{"formula": "ordered Sn0.25Si0.75Se2", "sg": "P-4, #81", "xc": "WC", "computed band gap [eV]": 1.57}
{"formula": "BaPbZr2O6", "sg": "P4/mmm, #123", "xc": "MACE-MPA-0 (machine-learned potential)", "remark": "without LO-TO splitting", "highest zone-center phonon frequency [cm-1]": 725}
{"formula": "Ni3Au3Sn2", "sg": "R-3m, #166", "case": "(11-20) in-plane biaxial strain of +1.5%", "xc": "PBEsol", "lattice constant c [Å]": 23.97, "density [g/cm³]": 13.07, "mean distance to the nearest neighbour [Å]": 2.591, "shortest distance from Sn to its first shell of neighbours [Å]": 2.484, "longest distance from Sn to its first shell of neighbours [Å]": 2.941, "strain normal to the (11-20) plane [%]": -2.218}
{"formula": "MoPdGe", "sg": "P4/nmm", "xc": "PBE", "density of states within about 0.2 eV of the Fermi level [states/eV per atom]": 0.630}
{"formula": "alpha-cristobalite silica", "xc": "MACE-MPA-0 (machine-learned potential)", "energy relative to the P1 structure [meV/atom]": -39.29}
{"formula": "ordered PbS0.5Se0.5", "sg": "R-3m, #166", "case": "(10-10) in-plane biaxial strain of +1.2%", "xc": "PBE", "volume [Å³/atom]": 28.9}
{"formula": "sulfur (S)", "sg": "R-3m, #166", "xc": "HSEsol", "computed band gap [eV]": 0.00, "measured": "S (Fddd): band gap 2.5 eV"}
{"formula": "ordered CoGe0.25Si0.75", "sg": "Pm, #6", "xc": "PBE", "density [g/cm³]": 6.729, "mean distance to the nearest neighbour [Å]": 2.299, "lattice constant a [Å]": 5.391, "lattice constant b [Å]": 2.968, "lattice constant c [Å]": 6.054, "β of the conventional cell [°]": 90.12}